non-crystalline InGaZnO4, H atom (neighbours Zn at 1.58 Å (which has 3 O), Zn at 1.74 Å (4 O); nearest O at 2.48 and 2.63 Å) at interstitial H (charge -1; as H on metal; nearest metals Zn at 1.6 Å, Zn at 1.7 Å, Zn at 3.0 Å, Ga at 3.1 Å and Zn at 3.2 Å) | LAK on r²SCAN geometries (remark: such values missed their lab check, which had only other elements; a learned potential made the glass; usually not the lowest form at this charge) | NQCC C_Q for ²H 0.081 MHz | asymmetry parameter of the nuclear quadrupole interaction 0.27
amorphous indium gallium zinc oxide with an atomic ratio of In:Ga:Zn = 1:1:4, H atom (neighbours Ga at 1.77 Å (which has 3 O), Ga at 1.91 Å (3 O), Zn at 1.98 Å (4 O); nearest O at 2.75 and 2.80 Å) at an O vacancy holding two H (charge +2; as one H on metal and a hydroxyl; the missing O was bonded to 2 Ga and 1 Zn; nearest metals Ga at 1.8 Å, Zn at 1.9 Å, Ga at 2.0 Å, Ga at 3.2 Å and Ga at 3.4 Å) | LAK on r²SCAN geometries (remark: such values missed their lab check, which had only other elements; a learned potential made the glass; the sign means little, as η is near 1) | NQCC C_Q for ²H -0.041 MHz | asymmetry parameter of the nuclear quadrupole interaction 0.91
amorphous indium gallium zinc oxide with an atomic ratio of In:Ga:Zn = 1:3:2, H atom (neighbours Ga at 1.64 Å (which has 3 O), Zn at 1.71 Å (3 O); nearest O at 2.72 and 2.73 Å) at an O vacancy holding two H (charge 0; as two H on metals; the missing O was bonded to 2 Ga and 1 Zn; nearest metals Ga at 1.7 Å, Zn at 2.0 Å, Ga at 2.0 Å, Ga at 3.1 Å and In at 3.4 Å) | HSE06 on r²SCAN geometries (remark: such values missed their lab check, which had only other elements; a learned potential made the glass) | NQCC C_Q for ²H 0.102 MHz | asymmetry parameter of the nuclear quadrupole interaction 0.01
amorphous indium gallium zinc oxide with an atomic ratio of In:Ga:Zn = 4:2:3, H atom (neighbours In at 1.74 Å (which has 4 O), In at 2.38 Å (6 O); nearest O at 2.38 and 2.73 Å) at interstitial H (charge -1; as H on metal; nearest metals In at 1.7 Å, In at 2.4 Å, In at 3.1 Å, Zn at 3.3 Å and Zn at 3.6 Å) | HSE06 on r²SCAN geometries (remark: such values missed their lab check, which had only other elements; a learned potential made the glass; usually not the lowest form at this charge) | NQCC C_Q for ²H 0.055 MHz | asymmetry parameter of the nuclear quadrupole interaction 0.26
amorphous Ga-Zn mixed oxide with a molar Ga-to-Zn ratio of 2:1, H atom (of a hydroxyl; nearest O at 0.967 and 2.35 Å; its O has Ga at 2.00 Å (which has 3 O), Ga at 2.03 Å (5 O)) at interstitial H (charge -1; as a hydroxyl; nearest metals Ga at 2.5 Å, Ga at 2.5 Å, Zn at 2.6 Å, Zn at 2.7 Å and Ga at 3.1 Å) | HSE06 on r²SCAN geometries (remark: such values missed their lab check, which had only other elements; a learned potential made the glass; metals trap two of the electrons, and in HSE06 such forms are almost never as stable as charge +1; includes a lasting rearrangement of the glass) | NQCC C_Q for ²H 0.298 MHz | asymmetry parameter of the nuclear quadrupole interaction 0.04
amorphous In-Ga mixed oxide with a molar In-to-Ga ratio of 1:1, H atom (of a hydroxyl; nearest O at 0.979 and 1.97 Å; its O has In at 2.13 Å (which has 5 O), In at 2.26 Å (6 O), In at 2.56 Å (6 O)) at interstitial H (charge -1; as a hydroxyl; nearest metals In at 2.7 Å, In at 2.7 Å, Ga at 2.9 Å, In at 3.0 Å and In at 3.0 Å) | r2SCAN (remark: such values missed their lab check, which had only other elements; a learned potential made the glass; metals trap two of the electrons, and in HSE06 such forms are almost never as stable as charge +1) | NQCC C_Q for ²H 0.254 MHz | asymmetry parameter of the nuclear quadrupole interaction 0.04
amorphous In-Ga-Zn oxide (In:Ga:Zn = 3:1:1), H atom (of a hydroxyl; nearest O at 0.980 and 1.94 Å; its O has In at 2.16 Å (which has 5 O), In at 2.27 Å (6 O)) at interstitial H (charge -1; as a hydroxyl; nearest metals In at 2.7 Å, In at 2.7 Å, In at 2.9 Å, In at 3.0 Å and Ga at 3.0 Å) | r2SCAN (remark: such values missed their lab check, which had only other elements; a learned potential made the glass; metals trap two of the electrons, and in HSE06 such forms are almost never as stable as charge +1) | NQCC C_Q for ²H 0.251 MHz | asymmetry parameter of the nuclear quadrupole interaction 0.01
amorphous indium gallium zinc oxide with an atomic ratio of In:Ga:Zn = 2:2:1, H atom (of a hydroxyl; nearest O at 1.004 and 1.61 Å; its O has Ga at 1.83 Å (which has 4 O), In at 2.16 Å (6 O)) at interstitial H (charge +1; as a hydroxyl; nearest metals Ga at 2.3 Å, Ga at 2.5 Å, Ga at 2.6 Å, In at 2.7 Å and In at 3.5 Å) | HSE06 on r²SCAN geometries (remark: such values missed their lab check, which had only other elements; a learned potential made the glass; includes a lasting rearrangement of the glass) | NQCC C_Q for ²H 0.180 MHz | asymmetry parameter of the nuclear quadrupole interaction 0.09
amorphous In-Ga mixed oxide with a molar In-to-Ga ratio of 3:1, H atom (of a hydroxyl; nearest O at 0.978 and 1.88 Å; its O has Ga at 1.91 Å (which has 5 O), Ga at 1.95 Å (5 O)) at interstitial H (charge +1; as a hydroxyl; nearest metals Ga at 2.4 Å, In at 2.5 Å, Ga at 2.5 Å, In at 2.6 Å and In at 3.3 Å) | HSE06 on r²SCAN geometries (remark: such values missed their lab check, which had only other elements; a learned potential made the glass) | NQCC C_Q for ²H 0.246 MHz | asymmetry parameter of the nuclear quadrupole interaction 0.09
amorphous In-Ga-Zn oxide (In:Ga:Zn = 1:1:2), H atom (of a hydroxyl; nearest O at 0.995 and 1.64 Å; its O has Zn at 2.06 Å (which has 5 O), Zn at 2.12 Å (5 O), In at 2.20 Å (5 O)) at interstitial H (charge -1; as a hydroxyl; nearest metals In at 2.5 Å, In at 2.6 Å, Zn at 2.6 Å, Zn at 2.8 Å and In at 2.9 Å) | r2SCAN (remark: such values missed their lab check, which had only other elements; a learned potential made the glass; metals trap two of the electrons, and in HSE06 such forms are almost never as stable as charge +1) | NQCC C_Q for ²H 0.200 MHz | asymmetry parameter of the nuclear quadrupole interaction 0.06
amorphous indium gallium zinc oxide with an atomic ratio of In:Ga:Zn = 1:3:6, H atom (of a hydroxyl; nearest O at 0.974 and 1.85 Å; its O has Zn at 1.96 Å (which has 4 O), Zn at 1.96 Å (5 O)) at interstitial H (charge -1; as a hydroxyl; nearest metals Zn at 2.4 Å, Zn at 2.4 Å, Zn at 2.6 Å, Zn at 2.7 Å and In at 2.7 Å) | LAK on r²SCAN geometries (remark: such values missed their lab check, which had only other elements; a learned potential made the glass; it may ionize in a larger cell; metals trap two of the electrons, and in HSE06 such forms are almost never as stable as charge +1) | NQCC C_Q for ²H 0.261 MHz | asymmetry parameter of the nuclear quadrupole interaction 0.05
amorphous Ga-Zn mixed oxide with a molar Ga-to-Zn ratio of 1:5, H atom (of a hydroxyl; nearest O at 0.968 and 2.31 Å; its O has Zn at 2.02 Å (which has 4 O), Zn at 2.11 Å (5 O), Zn at 2.12 Å (4 O)) at interstitial H (charge +1; as a hydroxyl; nearest metals Zn at 2.3 Å, Zn at 2.4 Å, Zn at 2.5 Å, Zn at 2.7 Å and Zn at 2.7 Å) | LAK on r²SCAN geometries (remark: such values missed their lab check, which had only other elements; a learned potential made the glass; includes a lasting rearrangement of the glass) | NQCC C_Q for ²H 0.295 MHz | asymmetry parameter of the nuclear quadrupole interaction 0.02